DFT results

Ge<sub>2</sub>PbC<sub>3</sub> in P3m1, #156; PET-MAD-S 1.6 (machine-learned potential) (remark: doubtful: it includes the strain energy of another functional's geometry); formation energy 0.97 eV per atom